Computed values

## Si–O bond cleavage in Si(OH)F₂-OSiH₃ (a cluster model of SiO₂) by HF in aqueous solution, 3 extra explicit H2O, [etchant] = 1 M, associative pathway
ωB97M-V/C-PCM//B3LYP-D4 results
remark: this method missed its lab check
ΔG of the reactant complex vs. separated reactants (25 °C): 24.6 kJ/mol
relative Gibbs free energy of TS1 (Si-F bond forming and 2 H transfers, 25 °C, separated reactants set to zero): 42.0 kJ/mol
ΔG(INT1, adduct) at 25 °C relative to separated reactants: 20.6 kJ/mol
relative free energy at 25 °C of the adduct formed as the second intermediate, with the sum of the isolated reactants set to zero: 32.6 kJ/mol
G_rel of the 3rd TS (Si-O bond-breaking step, T = 25 °C, zero at isolated reactants): 30.1 kJ/mol
ΔG(separated reactants → product complex) at 25 °C: 33.4 kJ/mol

## amorphous TiO2 with 4.1 OH per nm², reaction O-H* + HfCp(OMe)3 → O-Hf(C5H5)(OMe)2* + MeOH (HfCp(OMe)3 = (cyclopentadienyl)trimethoxohafnium), 1.46 nm² cell
HSE06-D3(BJ)//r2SCAN+rVV10 results
remark: r2SCAN+rVV10 missed its lab check on barriers; one patch of a glass that a learned potential made
activation barrier relative to the adsorbed state: 0.43 eV
transition-state energy relative to the separated reactants: -1.82 eV

## Cu, manganese–vacancy pair (V_{Cu}–Mn_{Cu}), lowest-energy structure on the migration pathway
PBEsol results
on-site magnetic moment of the solute: 3.5 Bohr magnetons
total magnetization change on defect formation: 4.2 Bohr magnetons

## Cl⁻ production by DEA to gas-phase TiCl₂(NH₃) with TiCl(NH₃) as the neutral fragment
PBE0-D3(BJ)//ωB97X-D3(BJ) results
remark: not checked against measurements; a ground state's spin is unsure
thermochemical threshold E_th(0 K): 1.59 eV